Relaxed structures from a DFT study of a Ge dangling bond (backed by two Ge and one O) near the interface of HfO2 on Ge(001)

They can include metastable forms and reference structures, such as a clean host or a free molecule. Learned potentials proposed many of the starting structures, and made any amorphous part.

A reaction's end (Ge88H6Hf37O86), relaxed in r2SCAN:
217
Lattice="11.3521 0 0 0 11.3521 0 -0.0988 -0.4446 27.7928" pbc="T T T"
Ge 11.106 8.795 0.041
H 1.695 7.167 0.371
Ge 0.432 2.487 0.487
Ge 8.222 5.568 0.538
Ge 5.906 7.98 0.507
Ge 2.655 0.017 0.645
Ge 8.71 0.093 0.623
Ge 5.181 3.225 0.682
Ge 3.406 5.019 0.658
H 1.243 6.955 0.929
Ge 9.907 7.13 1.625
Ge 7.103 9.846 1.715
Ge 4.221 1.37 1.936
Ge 1.521 4.134 1.942
Ge 1.203 9.823 1.885
Ge 10.106 1.443 2.031
Ge 6.99 4.133 2.043
Ge 4.255 6.922 1.971
Ge 11.29 5.635 3.139
Ge 8.523 8.444 3.217
Ge 2.778 8.461 3.236
Ge 5.679 11.235 3.219
Ge 2.82 2.703 3.447
Ge 8.536 2.779 3.362
Ge 5.691 5.622 3.477
Ge 0.032 11.273 3.451
Ge 1.384 6.991 4.643
Ge 7.107 1.276 4.693
Ge 9.952 4.25 4.722
Ge 4.242 9.846 4.686
Ge 9.895 9.832 4.74
Ge 4.247 4.157 4.806
Ge 7.129 7.091 4.768
Ge 1.421 1.33 4.876
Ge 5.701 2.713 6.14
Ge 2.792 5.599 6.128
Ge -0.013 8.397 6.109
Ge -0.02 2.798 6.19
Ge 8.53 5.648 6.167
Ge 5.66 8.463 6.16
Ge 2.87 11.243 6.199
Ge 8.491 11.247 6.158
Ge 7.102 4.171 7.545
Ge 4.213 7.016 7.548
Ge 4.296 1.326 7.603
Ge 9.898 1.34 7.572
Ge 1.42 4.206 7.601
Ge 9.949 7.031 7.61
Ge 1.402 9.805 7.552
Ge 7.088 9.859 7.6
Ge 5.638 5.577 8.944
Ge -0.02 -0.114 8.954
Ge 5.696 -0.09 9.031
Ge 2.859 2.768 8.99
Ge 8.511 2.782 8.997
Ge 0 5.604 9.023
Ge 2.792 8.399 8.998
Ge 8.531 8.466 9.021
Ge 1.405 1.315 10.332
Ge 7.068 7.002 10.336
Ge 7.115 1.355 10.424
Ge 9.965 4.164 10.431
Ge 4.228 9.822 10.376
Ge 4.247 4.199 10.451
Ge 1.366 7.027 10.479
Ge 9.953 9.876 10.492
Ge 2.802 -0.092 11.746
Ge 0.031 2.675 11.817
Ge 5.69 2.752 11.838
Ge 8.526 5.651 11.757
Ge 5.626 8.372 11.76
Ge 8.576 0.019 11.888
Ge 2.743 5.565 11.876
Ge -0.002 8.454 11.976
Ge 7.049 9.896 13.075
Ge 4.161 1.347 13.169
Ge 7.288 4.078 13.164
Ge 4.189 6.967 13.239
Ge 1.325 4.135 13.306
Ge 1.484 9.919 13.333
Ge 10.042 1.343 13.423
Ge 9.892 6.985 13.354
Ge 5.884 5.625 14.312
Ge 5.498 -0.199 14.444
Ge 8.182 8.343 14.546
Ge 9.132 3.28 14.643
Ge 10.821 5.088 14.551
Ge 3.176 8.724 14.633
Ge 2.624 2.535 14.672
O 6.751 7.207 14.721
Ge 0.264 0.073 14.889
O 4.382 9.976 15.255
O 1.481 1.33 15.524
H 6.306 0.468 15.576
O 5.817 5.189 16.033
H 11.27 5.359 15.974
O 3.524 2.839 16.126
O 2.556 8.454 16.232
O 7.983 8.79 16.261
O 10.878 10.778 16.32
O 8.741 2.995 16.364
O 2.968 5.628 16.359
O 8.436 5.916 16.694
Hf 6.548 7.1 16.867
O -0.032 7.913 17.042
O 4.916 8.032 17.226
O 4.287 0.518 17.327
Hf 1.805 6.9 17.433
O 8.041 0.496 17.483
O 5.766 3.009 17.504
Hf 7.479 4.166 17.488
Hf 3.963 4.4 17.541
O 2.048 10.642 17.549
Hf 3.981 9.783 17.577
Hf 2.393 1.311 17.681
Hf 6.163 1.077 17.942
O 0.226 5.654 17.945
Hf 0.216 9.715 18.028
O 2.172 3.329 18.101
Hf 8.138 9.815 18.14
Hf 9.793 6.725 18.219
O 6.078 10.255 18.186
O 5.812 5.603 18.381
Hf 9.696 1.565 18.488
O 7.579 7.696 18.536
O 0.468 1.21 18.556
O 9.834 10.902 18.803
O 2.782 5.678 18.893
O 1.861 8.334 18.898
O 9.831 8.625 18.891
O 8.015 2.712 19.003
O 10.433 3.479 18.982
O 8.294 5.248 18.992
Hf 0.88 4.268 19.286
O 3.938 9.888 19.599
O 2.853 1.121 19.729
O 4.219 3.76 19.843
O 5.734 0.95 19.852
Hf 6.753 6.428 19.946
O 0.535 10.206 20.069
O 7.741 10.158 20.118
O 10.205 6.131 20.202
Hf 9.041 4.022 20.485
O 5.926 8.146 20.525
Hf 0.966 0.858 20.623
O 10.07 1.367 20.588
Hf 5.746 10.222 20.595
Hf 4.403 2.078 20.848
O 1.236 2.868 20.824
Hf 3.384 5.429 20.848
Hf 2.4 9.094 20.756
Hf 9.596 10.356 20.909
O 1.232 5.437 21.013
O 3.321 7.354 21.34
O 7.818 5.431 21.364
O 5.341 5.777 21.497
O 10.446 3.911 21.933
Hf 10.976 6.74 21.948
O 9.526 8.556 21.902
O 2.002 10.848 21.988
O 8.051 3.01 22.074
O 4.153 9.542 22.063
O 5.433 0.31 22.226
O 0.885 8.329 22.152
O 8.358 0.135 22.286
O 10.879 -0.135 22.357
O 5.341 3.124 22.436
Hf 5.138 7.759 22.424
O 3.212 1.743 22.452
O 3.04 4.368 22.526
Hf 1.016 3.866 22.619
Hf 9.67 1.838 22.728
O 6.728 9.236 22.71
Hf 6.735 4.493 22.783
Hf 3.643 -0.113 23.269
O 0.345 2.049 23.419
O 9.558 6.425 23.384
O 6.753 6.725 23.401
O 0.689 5.716 23.524
Hf 0.594 9.902 23.451
Hf 8.377 8.197 23.638
Hf 6.89 -0.124 23.686
Hf 3.901 3.169 23.939
O 2.441 9.881 24.333
O 9.542 3.377 24.449
O 4.532 7.477 24.358
O 10.322 9.074 24.432
O 9.111 0.952 24.548
O 5.021 10.439 24.641
O 6.602 1.684 24.692
O 1.901 3.669 24.671
O 7.392 4.538 24.739
O 4.941 4.729 24.659
O 3.137 1.376 24.894
O 7.941 9.869 24.871
O 0.24 -0.114 25.122
Hf 9.375 5.349 25.09
Hf 1.16 1.697 25.262
Hf 6.091 6.307 25.312
Hf 1.482 5.616 25.419
O 8.137 6.984 25.47
Hf 3.859 9.039 25.543
Hf 8.158 2.469 25.613
Hf 9.667 10.649 25.574
O 2.114 7.588 25.738
O 11.075 5.636 26.15
H 1.367 8.067 26.152
O 11.254 2.509 26.644
O 5.274 7.853 26.647
O 8.628 4.139 26.941
O 2.771 5.009 26.854
O 8.432 0.685 26.956
H 5.562 2.413 27.053
O 3.367 9.952 27.24
O 9.775 9.863 27.526
O 1.571 0.863 27.576
O 6.698 6.062 27.602

A reaction's end (Ge88H6Hf37O86), relaxed in r2SCAN:
217
Lattice="11.3521 0 0 0 11.3521 0 -0.0988 -0.4446 27.7928" pbc="T T T"
H 1.746 7.338 0.243
Ge 11.039 8.883 0.392
Ge 0.426 2.492 0.476
Ge 8.199 5.542 0.522
Ge 5.894 7.972 0.491
Ge 2.717 0.067 0.598
Ge 8.715 0.077 0.649
Ge 3.392 5.005 0.633
Ge 5.186 3.233 0.676
H 1.38 7.007 0.807
Ge 9.843 7.073 1.657
Ge 7.091 9.835 1.708
Ge 1.52 4.133 1.936
Ge 1.31 9.933 1.933
Ge 4.241 1.391 1.95
Ge 10.111 1.45 2.035
Ge 4.249 6.908 1.95
Ge 6.986 4.128 2.056
Ge 11.315 5.638 3.145
Ge 2.792 8.439 3.246
Ge 8.501 8.452 3.233
Ge 5.686 11.236 3.22
Ge 2.815 2.708 3.449
Ge 8.537 2.776 3.367
Ge 5.677 5.622 3.473
Ge 0.019 11.295 3.478
Ge 7.106 1.278 4.699
Ge 9.945 4.259 4.718
Ge 1.382 6.998 4.659
Ge 9.892 9.828 4.75
Ge 4.243 9.855 4.686
Ge 4.244 4.157 4.81
Ge 7.115 7.083 4.772
Ge 1.428 1.341 4.889
Ge 5.699 2.715 6.143
Ge 2.794 5.601 6.133
Ge -0.015 8.401 6.122
Ge 8.49 -0.099 6.162
Ge -0.022 2.81 6.191
Ge 8.526 5.651 6.171
Ge 5.655 8.468 6.161
Ge 2.871 11.246 6.206
Ge 7.099 4.173 7.548
Ge 4.297 1.33 7.608
Ge 9.897 1.348 7.574
Ge 1.419 4.212 7.605
Ge 4.211 7.021 7.552
Ge 9.944 7.032 7.615
Ge 1.402 9.81 7.559
Ge 7.085 9.865 7.601
Ge 5.637 5.582 8.947
Ge -0.021 -0.105 8.956
Ge 5.693 -0.088 9.035
Ge 2.856 2.772 8.991
Ge 8.509 2.787 9.001
Ge -0.001 5.607 9.028
Ge 2.791 8.403 9.003
Ge 8.527 8.471 9.021
Ge 1.405 1.319 10.336
Ge 7.068 7.009 10.337
Ge 7.113 1.358 10.425
Ge 9.964 4.167 10.434
Ge 4.225 9.826 10.381
Ge 4.242 4.205 10.45
Ge 1.364 7.032 10.483
Ge 9.951 9.881 10.491
Ge 2.799 -0.089 11.751
Ge 0.032 2.679 11.82
Ge 5.683 2.755 11.833
Ge 8.527 5.66 11.754
Ge 5.625 8.376 11.762
Ge 8.576 0.023 11.888
Ge 2.74 5.568 11.88
Ge -0.003 8.46 11.979
Ge 7.284 4.084 13.147
Ge 7.048 9.902 13.074
Ge 4.156 1.356 13.17
Ge 4.19 6.969 13.239
Ge 1.321 4.138 13.311
Ge 1.48 9.924 13.341
Ge 10.044 1.343 13.424
Ge 9.89 6.991 13.358
Ge 5.887 5.628 14.306
Ge 5.5 -0.188 14.44
Ge 8.18 8.349 14.547
Ge 9.121 3.284 14.624
Ge 10.813 5.09 14.553
Ge 3.177 8.726 14.63
Ge 2.619 2.538 14.68
O 6.753 7.21 14.708
Ge 0.261 0.078 14.906
O 4.378 9.988 15.239
O 1.476 1.337 15.527
H 6.309 0.474 15.571
O 5.824 5.185 16.021
H 11.26 5.348 15.98
O 3.538 2.847 16.113
O 2.564 8.452 16.227
O 8.713 2.994 16.331
O 7.98 8.796 16.256
O 10.869 10.788 16.333
O 2.974 5.628 16.352
O 8.44 5.913 16.677
Hf 6.552 7.098 16.863
O -0.019 7.908 17.023
O 4.927 8.044 17.199
O 4.294 0.526 17.332
Hf 1.804 6.896 17.428
O 8.053 0.486 17.483
O 5.762 3.01 17.5
Hf 7.473 4.161 17.478
Hf 3.96 4.396 17.539
O 2.051 10.637 17.535
Hf 3.989 9.791 17.567
Hf 2.393 1.3 17.714
O 0.228 5.641 17.925
Hf 6.176 1.083 17.953
Hf 0.22 9.706 18.041
O 2.17 3.324 18.092
Hf 9.796 6.712 18.201
Hf 8.143 9.81 18.151
O 6.079 10.26 18.185
O 5.809 5.605 18.368
Hf 9.704 1.547 18.501
O 7.579 7.691 18.528
O 0.468 1.201 18.571
O 9.83 8.614 18.849
O 9.831 10.892 18.839
O 2.779 5.67 18.886
O 1.848 8.325 18.894
O 8.007 2.696 18.985
O 10.428 3.471 18.971
O 8.292 5.238 18.979
Hf 0.876 4.259 19.284
O 3.931 9.88 19.582
O 2.852 1.111 19.746
O 4.22 3.749 19.845
O 5.729 0.952 19.854
Hf 6.754 6.42 19.94
O 0.56 10.21 20.063
O 7.726 10.17 20.127
O 10.202 6.137 20.181
Hf 9.036 4.011 20.479
O 5.938 8.147 20.512
O 10.057 1.371 20.604
Hf 5.726 10.226 20.583
Hf 0.967 0.852 20.663
O 1.236 2.871 20.818
Hf 3.385 5.427 20.839
Hf 2.397 9.093 20.755
Hf 4.403 2.075 20.872
Hf 9.563 10.382 20.949
O 1.227 5.442 21.004
O 3.325 7.35 21.331
O 7.815 5.414 21.35
O 5.343 5.772 21.483
O 10.442 3.931 21.915
Hf 10.973 6.739 21.933
O 9.527 8.569 21.901
O 4.158 9.537 22.045
O 2.002 10.837 21.993
O 8.051 3.003 22.075
O 0.884 8.32 22.138
O 5.42 0.308 22.218
O 8.356 0.13 22.346
O 10.887 -0.142 22.36
Hf 5.149 7.752 22.407
O 3.208 1.738 22.468
O 5.335 3.12 22.457
O 3.034 4.375 22.515
Hf 1.006 3.887 22.618
Hf 9.66 1.83 22.734
O 6.738 9.216 22.716
Hf 6.74 4.483 22.788
Hf 3.642 -0.134 23.296
O 0.351 2.039 23.373
O 9.546 6.44 23.362
O 6.774 6.701 23.379
O 0.66 5.727 23.526
Hf 0.589 9.877 23.454
Hf 8.379 8.204 23.64
Hf 6.806 -0.179 23.727
Hf 3.864 3.185 23.946
O 4.596 7.48 24.335
O 2.426 9.857 24.313
O 9.577 3.403 24.433
O 10.317 9.067 24.44
O 9.242 0.98 24.6
O 1.876 3.678 24.642
O 4.999 10.42 24.62
O 6.685 1.647 24.718
O 7.413 4.527 24.745
O 4.949 4.724 24.66
O 3.111 1.384 24.91
O 7.957 9.883 24.889
O 0.272 -0.133 25.131
Hf 9.4 5.377 25.067
Hf 1.138 1.72 25.224
Hf 6.101 6.307 25.288
Hf 1.481 5.711 25.432
O 8.137 6.993 25.468
Hf 8.226 2.472 25.61
Hf 3.691 8.877 25.562
Hf 9.692 10.645 25.584
O 2.208 7.504 25.736
O 11.039 5.714 26.168
O 11.212 2.482 26.643
O 5.256 7.819 26.645
O 2.726 4.878 26.831
H 0.183 8.111 26.826
O 8.47 0.635 26.975
O 8.65 4.12 26.958
H 5.569 2.396 27.057
O 3.403 9.945 27.249
O 1.582 0.885 27.58
O 6.703 6.054 27.608
O 9.813 9.825 27.583

A reaction's end (Ge88H6Hf37O86), relaxed in r2SCAN:
217
Lattice="11.3521 0 0 0 11.3521 0 -0.0988 -0.4446 27.7928" pbc="T T T"
Ge 11.109 8.888 0.423
Ge 0.418 2.494 0.484
Ge 8.193 5.543 0.507
Ge 5.875 7.971 0.492
Ge 2.724 0.076 0.598
Ge 8.759 0.067 0.659
Ge 5.156 3.267 0.674
Ge 3.337 5.032 0.678
Ge 9.86 7.078 1.642
Ge 7.08 9.843 1.709
Ge 4.242 1.407 1.948
Ge 1.498 4.122 1.969
Ge 6.977 4.137 2.048
Ge 4.229 6.922 1.957
Ge 1.343 9.944 1.961
Ge 10.113 1.462 2.055
Ge 11.312 5.649 3.15
Ge 8.502 8.451 3.22
Ge 5.691 11.258 3.223
Ge 2.797 8.444 3.269
Ge 8.528 2.79 3.371
Ge 0.023 -0.054 3.49
Ge 2.811 2.702 3.462
Ge 5.671 5.631 3.469
Ge 7.104 1.293 4.708
Ge 9.941 4.271 4.721
Ge 1.379 7 4.668
Ge 9.888 9.828 4.746
Ge 4.253 9.872 4.692
Ge 4.243 4.162 4.81
Ge 7.115 7.089 4.766
Ge 1.427 1.341 4.905
Ge 2.797 5.606 6.137
Ge -0.018 8.406 6.125
Ge 8.492 -0.093 6.161
Ge 5.698 2.727 6.15
Ge 11.327 2.817 6.194
Ge 8.522 5.658 6.173
Ge 5.661 8.476 6.161
Ge 2.872 11.248 6.217
Ge 4.298 1.336 7.612
Ge 9.898 1.352 7.575
Ge 1.42 4.217 7.606
Ge 7.098 4.182 7.552
Ge 4.215 7.028 7.551
Ge 9.942 7.037 7.617
Ge 1.401 9.812 7.563
Ge 7.089 9.871 7.602
Ge 5.638 5.59 8.949
Ge -0.02 -0.1 8.958
Ge 5.696 -0.083 9.036
Ge 2.857 2.777 8.993
Ge 8.51 2.792 9.001
Ge 0.001 5.613 9.027
Ge 2.793 8.406 9.004
Ge 8.53 8.478 9.023
Ge 1.408 1.322 10.336
Ge 7.069 7.016 10.336
Ge 7.116 1.362 10.424
Ge 4.243 4.211 10.449
Ge 9.969 4.171 10.433
Ge 4.227 9.83 10.38
Ge 1.367 7.035 10.483
Ge 9.954 9.886 10.492
Ge 8.532 5.666 11.748
Ge 2.802 -0.085 11.752
Ge 0.036 2.682 11.818
Ge 5.684 2.759 11.829
Ge 5.628 8.381 11.762
Ge 8.578 0.027 11.886
Ge 2.742 5.571 11.88
Ge 0 8.464 11.978
Ge 7.29 4.087 13.135
Ge 7.051 9.907 13.072
Ge 4.16 1.361 13.169
Ge 4.194 6.972 13.238
Ge 1.326 4.141 13.31
Ge 1.483 9.926 13.34
Ge 10.049 1.343 13.42
Ge 9.895 6.995 13.354
Ge 5.895 5.628 14.296
Ge 5.504 -0.182 14.438
Ge 10.815 5.092 14.547
Ge 8.186 8.354 14.54
Ge 9.125 3.285 14.61
Ge 3.182 8.728 14.629
Ge 2.622 2.541 14.681
O 6.76 7.212 14.697
Ge 0.266 0.079 14.905
O 4.379 9.995 15.236
O 1.48 1.338 15.527
H 6.313 0.478 15.57
O 5.841 5.181 16.01
H 11.263 5.347 15.973
O 3.537 2.843 16.119
O 2.573 8.45 16.227
O 8.713 2.993 16.316
O 7.984 8.798 16.25
O 10.876 10.79 16.334
O 2.989 5.626 16.355
O 8.45 5.916 16.663
Hf 6.56 7.097 16.85
O -0.009 7.903 17.015
O 4.941 8.051 17.187
O 4.307 0.528 17.334
Hf 1.813 6.894 17.426
O 8.061 0.48 17.478
O 5.765 3.01 17.498
Hf 7.478 4.16 17.459
Hf 3.966 4.391 17.544
O 2.061 10.636 17.534
Hf 4 9.795 17.56
Hf 2.405 1.3 17.714
O 0.238 5.635 17.915
Hf 6.19 1.088 17.958
Hf 0.228 9.702 18.037
O 2.178 3.322 18.101
Hf 8.149 9.804 18.148
Hf 9.806 6.706 18.186
O 6.086 10.262 18.193
O 5.811 5.605 18.356
Hf 9.713 1.537 18.491
O 7.583 7.69 18.518
O 0.479 1.193 18.57
O 9.837 8.606 18.838
O 9.838 10.884 18.833
O 2.783 5.665 18.891
O 1.849 8.319 18.894
O 8.014 2.688 18.968
O 10.439 3.46 18.959
O 8.299 5.233 18.96
Hf 0.881 4.262 19.287
O 3.935 9.874 19.575
O 2.866 1.113 19.748
O 5.738 0.956 19.858
O 4.23 3.744 19.858
Hf 6.758 6.42 19.925
O 0.563 10.205 20.061
O 7.735 10.167 20.126
O 10.217 6.12 20.167
Hf 9.047 4.004 20.458
O 5.946 8.146 20.507
O 10.06 1.36 20.596
Hf 5.73 10.225 20.574
Hf 0.98 0.849 20.656
O 1.241 2.869 20.82
Hf 3.387 5.418 20.846
Hf 2.403 9.088 20.751
Hf 4.414 2.073 20.889
Hf 9.572 10.385 20.945
O 1.231 5.438 21.011
O 7.834 5.419 21.325
O 3.332 7.345 21.327
O 5.351 5.765 21.464
O 10.442 3.912 21.906
Hf 10.973 6.735 21.923
O 9.536 8.568 21.895
O 8.051 2.995 22.044
O 4.168 9.536 22.038
O 2.011 10.832 21.984
O 0.891 8.311 22.133
O 5.429 0.309 22.22
O 10.898 -0.14 22.358
O 8.363 0.124 22.351
Hf 5.151 7.745 22.398
O 3.207 1.737 22.473
O 5.331 3.135 22.492
O 3.032 4.385 22.537
Hf 1.005 3.883 22.624
Hf 9.664 1.822 22.729
O 6.745 9.203 22.718
Hf 6.767 4.479 22.754
Hf 3.647 -0.134 23.291
O 9.525 6.427 23.334
O 0.35 2.042 23.385
O 6.754 6.678 23.368
Hf 0.596 9.87 23.448
O 0.622 5.711 23.526
Hf 8.38 8.197 23.624
Hf 6.81 -0.2 23.733
Hf 3.852 3.19 23.973
O 4.586 7.471 24.325
O 2.433 9.864 24.302
O 9.556 3.384 24.415
O 10.327 9.054 24.437
O 9.267 0.966 24.604
O 5.002 10.412 24.616
O 6.699 1.615 24.732
O 1.867 3.685 24.666
O 7.383 4.515 24.711
O 4.872 4.709 24.798
O 3.11 1.387 24.917
O 7.973 9.866 24.895
Hf 9.39 5.352 25.034
O 0.288 -0.142 25.124
Hf 1.135 1.718 25.234
Hf 6.062 6.284 25.282
Hf 1.447 5.728 25.443
O 8.122 6.965 25.431
Hf 8.234 2.439 25.619
Hf 3.682 8.873 25.556
Hf 9.718 10.634 25.588
O 2.184 7.522 25.689
O 10.992 5.743 26.156
O 11.193 2.472 26.648
O 5.254 7.821 26.638
O 8.627 4.119 26.935
O 2.585 4.951 26.922
H 0.302 8.078 26.888
O 8.489 0.611 26.977
H 8.255 7.892 26.961
H 5.531 2.43 27.053
O 3.387 9.952 27.236
O 1.578 0.892 27.586
O 6.676 6.041 27.607
H 8.267 8.252 27.632
O 9.963 9.896 27.614

A reaction's end (Ge88H6Hf37O86), relaxed in r2SCAN:
217
Lattice="11.3521 0 0 0 11.3521 0 -0.0988 -0.4446 27.7928" pbc="T T T"
Ge 8.558 0.32 0.531
Ge 0.455 2.52 0.533
Ge 8.187 5.557 0.526
H 1.355 7.131 0.46
Ge 5.903 8.021 0.505
Ge 0.236 8.18 0.546
Ge 2.679 0.046 0.602
Ge 5.134 3.252 0.705
Ge 3.36 5.041 0.739
Ge 7.114 9.915 1.669
Ge 9.858 6.982 1.768
Ge 1.314 9.865 1.93
Ge 4.212 1.377 1.954
Ge 10.06 1.466 2.004
Ge 1.518 4.132 2.033
Ge 6.976 4.123 2.042
Ge 4.252 6.961 1.971
Ge 8.503 8.486 3.202
Ge 5.677 11.226 3.223
Ge 11.279 5.573 3.255
Ge 2.814 8.467 3.297
Ge 8.538 2.795 3.381
Ge 11.331 11.27 3.409
Ge 2.825 2.686 3.492
Ge 5.682 5.632 3.464
Ge 7.101 1.281 4.692
Ge 1.391 6.991 4.673
Ge 9.893 9.824 4.745
Ge 4.266 9.856 4.727
Ge 4.261 4.16 4.819
Ge 9.932 4.216 4.8
Ge 7.13 7.093 4.755
Ge 1.4 1.292 4.865
Ge 2.803 5.595 6.143
Ge -0.011 8.399 6.124
Ge 5.709 2.716 6.152
Ge -0.021 2.758 6.216
Ge 8.52 5.659 6.188
Ge 5.678 8.458 6.176
Ge 2.862 11.237 6.213
Ge 8.489 11.25 6.156
Ge 4.293 1.33 7.605
Ge 9.895 1.32 7.595
Ge 1.426 4.192 7.602
Ge 7.1 4.173 7.56
Ge 4.223 7.012 7.558
Ge 9.949 7.034 7.622
Ge 1.403 9.8 7.569
Ge 7.099 9.859 7.608
Ge -0.017 -0.123 8.972
Ge 5.696 -0.091 9.029
Ge 2.864 2.767 8.999
Ge 8.515 2.783 9.005
Ge 0.006 5.596 9.021
Ge 5.641 5.576 8.959
Ge 2.799 8.394 9.005
Ge 8.539 8.471 9.033
Ge 1.412 1.312 10.338
Ge 7.076 7.003 10.34
Ge 7.116 1.354 10.423
Ge 9.975 4.161 10.436
Ge 4.232 9.822 10.379
Ge 4.249 4.198 10.459
Ge 1.373 7.019 10.48
Ge 9.961 9.871 10.506
Ge 2.808 -0.093 11.753
Ge 0.041 2.672 11.822
Ge 5.692 2.749 11.837
Ge 8.539 5.654 11.754
Ge 5.633 8.373 11.759
Ge 8.583 0.022 11.885
Ge 2.747 5.561 11.882
Ge 0.011 8.447 11.982
Ge 7.298 4.076 13.148
Ge 7.056 9.901 13.066
Ge 4.167 1.35 13.174
Ge 4.199 6.966 13.235
Ge 1.332 4.133 13.311
Ge 1.492 9.916 13.34
Ge 10.05 1.337 13.424
Ge 9.904 6.984 13.357
Ge 5.901 5.624 14.297
Ge 5.515 -0.193 14.439
Ge 8.195 8.351 14.532
Ge 9.136 3.279 14.626
Ge 10.825 5.084 14.551
Ge 3.193 8.724 14.627
Ge 2.628 2.532 14.679
O 6.766 7.211 14.696
Ge 0.268 0.068 14.9
O 4.399 9.98 15.244
O 1.483 1.328 15.528
H 6.326 0.47 15.57
O 5.845 5.187 16.016
H 11.276 5.34 15.975
O 3.529 2.83 16.132
O 2.587 8.451 16.229
O 7.987 8.803 16.242
O 8.738 2.997 16.34
O 10.883 10.775 16.332
O 2.998 5.62 16.36
O 8.461 5.921 16.668
Hf 6.569 7.103 16.843
O 0.009 7.901 17.014
O 4.941 8.033 17.214
O 4.306 0.522 17.324
Hf 1.832 6.894 17.425
O 8.069 0.495 17.481
O 5.781 3.009 17.495
Hf 7.495 4.167 17.475
Hf 3.978 4.386 17.547
O 2.067 10.638 17.539
Hf 4.005 9.786 17.562
Hf 2.409 1.304 17.69
Hf 6.186 1.079 17.936
O 0.257 5.637 17.921
Hf 0.235 9.703 18.033
O 2.183 3.322 18.11
Hf 8.163 9.815 18.137
Hf 9.826 6.71 18.18
O 6.098 10.26 18.175
O 5.84 5.597 18.361
Hf 9.714 1.555 18.502
O 7.598 7.7 18.51
O 0.483 1.196 18.565
O 9.847 8.613 18.82
O 9.846 10.898 18.837
O 2.792 5.669 18.898
O 1.866 8.328 18.89
O 8.037 2.716 18.99
O 10.468 3.47 18.977
O 8.337 5.247 18.966
Hf 0.905 4.279 19.297
O 3.949 9.888 19.578
O 2.865 1.12 19.738
O 5.747 0.958 19.841
O 4.235 3.749 19.837
Hf 6.784 6.439 19.91
O 0.553 10.203 20.071
O 7.751 10.177 20.116
O 10.257 6.127 20.175
Hf 9.089 4.021 20.472
O 5.943 8.152 20.484
Hf 0.973 0.859 20.627
O 10.071 1.382 20.608
Hf 5.755 10.231 20.579
Hf 2.416 9.095 20.74
O 1.249 2.868 20.842
Hf 4.416 2.072 20.861
Hf 3.413 5.418 20.852
Hf 9.582 10.406 20.945
O 1.261 5.44 21.037
O 7.864 5.45 21.319
O 3.345 7.349 21.32
O 5.376 5.778 21.456
Hf 11.01 6.717 21.937
O 9.531 8.574 21.881
O 10.468 3.951 21.952
O 4.159 9.542 22.037
O 2.012 10.847 21.979
O 8.071 3.027 22.052
O 0.905 8.314 22.127
O 5.439 0.312 22.204
O 8.368 0.155 22.338
O 10.888 -0.11 22.388
O 5.353 3.163 22.42
Hf 5.159 7.77 22.381
O 3.238 1.744 22.476
O 3.079 4.379 22.54
Hf 1.051 3.872 22.642
Hf 6.761 4.517 22.707
O 6.736 9.245 22.656
Hf 9.648 1.85 22.799
Hf 3.662 -0.131 23.283
O 9.554 6.408 23.347
O 6.774 6.715 23.354
Hf 0.63 9.888 23.424
O 0.323 2.097 23.476
O 0.683 5.716 23.566
Hf 8.369 8.183 23.584
Hf 6.834 -0.157 23.72
Hf 3.949 3.148 23.969
O 4.619 7.5 24.316
O 2.438 9.882 24.314
O 10.373 9.01 24.393
O 9.465 3.338 24.456
O 6.448 1.71 24.629
O 5.018 10.405 24.607
O 8.997 0.943 24.67
O 1.978 3.666 24.656
O 7.344 4.55 24.688
O 4.864 4.751 24.788
O 7.94 9.818 24.831
O 3.141 1.358 24.915
Hf 9.3 5.313 25.013
O 0.263 -0.083 25.087
Hf 1.195 1.716 25.286
Hf 6.073 6.332 25.29
Hf 1.658 5.687 25.396
O 8.139 6.961 25.437
Hf 9.714 10.569 25.475
Hf 7.971 2.475 25.625
Hf 3.732 8.917 25.554
O 2.257 7.495 25.658
O 11.103 5.333 26.183
H 11.14 4.413 26.57
O 5.249 7.835 26.646
O 0.023 2.699 26.705
O 8.611 4.217 26.888
O 2.64 4.904 26.941
H 11.107 8.174 26.94
H 5.435 2.485 27.046
O 7.949 1.156 27.201
O 3.384 9.973 27.221
O 9.606 10.241 27.395
O 1.542 0.877 27.569
O 6.713 6.106 27.621
